DFT-r2SCAN gives antimony vacancies in zinc blende GaSb (defect charge of +1) (remark: a lower structure may have been missed; this charge state may not be the stable one) a d(vac–Ga) for the 2 Ga atoms closest to the vacancy of 2.09 Å and a vacancy–Ga distance (3rd to 4th nearest Ga atoms) of 3.11 Å.